MoReS4 [No. 187] was studied in rev-vdW-DF2, where its density of states within about 0.2 eV of the Fermi level equals 0.618 states/eV per atom. AuPd2 [No. 71] ([100]–[010] shear strain: +2.25%) was studied in DFT (PBE), where its density of states within about 0.2 eV of the Fermi level equals 1.378 states/eV per atom, its energy relative to the unstrained cell equals 1.772 meV/atom and its shear stress equals 1.558 GPa. VFe2Co [P4/mmm] (-1.5% uniaxial strain along [100]) was studied in rev-vdW-DF2 (remark: doubtful), where its density of states within about 0.2 eV of the Fermi level equals 1.035 states/eV per atom, its mean Fermi velocity equals 2.173 10⁵ m/s, its spin polarisation near the Fermi level equals -65.68 % and its largest spin moment on one atom equals 1.691 μB. Fe3Mn [No. 123] (under biaxial strain of +3% in the (100) plane, other dimensions fixed) was studied in DFT (PBEsol), where its density of states within about 0.2 eV of the Fermi level equals 1.001 states/eV per atom, its mean Fermi velocity equals 2.568 10⁵ m/s, its spin polarisation near the Fermi level equals 42.63 %, its largest spin moment on one atom equals 2.418 μB, its energy relative to the unstrained cell equals 28.85 meV/atom and its mean in-plane stress, positive in tension equals 13.17 GPa. Within DFT (PBEsol), L12 YAl3 [Pm-3m] is found to have a density of states within about 0.2 eV of the Fermi level of 0.308 states/eV per atom. Within PBEsol+SOC, Ni2GaAl [Fm-3m] is found to have a density of states within about 0.2 eV of the Fermi level of 0.425 states/eV per atom and a mean Fermi velocity of 7.169 10⁵ m/s. Within DFT-LDA, Co2GeSi [No. 123] (-1% [110] uniaxial strain) is found to have a density of states within about 0.2 eV of the Fermi level of 0.913 states/eV per atom, a mean Fermi velocity of 2.887 10⁵ m/s, a spin polarisation near the Fermi level of -33.41 %, a largest spin moment on one atom of 0.368 μB, an energy relative to the unstrained cell of -0.126 meV/atom and a uniaxial stress, positive in tension of 0.897 GPa. HfN5Nb2V2 [No. 160] was studied in DFT (PBEsol), where its density of states within about 0.2 eV of the Fermi level equals 0.590 states/eV per atom.